| compound | system | functional | remark | surface stress perpendicular to the cell's 5.06 Å edge (positive if tensile) [N/m] | magnitude of the shear surface stress along the cell's 5.06 Å edge [N/m] |
|---|---|---|---|---|---|
| vacuum-separated Hf$_{0.5}$Zr$_{0.5}$O$_2$ (010) slab containing 6 cation planes and constructed from the non-centrosymmetric orthorhombic structure (space group Pca2_1) | P ∥ c, alternating Hf/Zr planes, 1×2 cell, clean | r²SCAN+rVV10 | not checked against measurements; it may have no barrier to the lower form; only metastable | 2.37 | 0.21 |